Computed values

With HSE12, we obtain for the (1 0 1) surface plane of TlAlPo2 [I4/mcm] (10.7 Å thick) an ionization potential of 4.9 eV.